Calculated properties

| Compound | Space group | Theory | Average nearest-neighbor distance at the 4-coordinate Tl site [Å] |
|---|---|---|---|
| Tl2TeS4 | No. 12 | r2SCAN+D3(BJ) | 2.578 |
| Tl2Ba3P4 | No. 15 | DFT (r2SCAN) | 2.672 |